DFT results

PET-MAD-S 1.6 (machine-learned potential) gives SrCaCd4Sb4 (space group P-3m1) (remark: doubtful: the cell and its end members may not have kept one structure) a formation energy referenced to the P-3m1 phases of SrCd2Sb2 and CaCd2Sb2 of 0.923 meV/atom.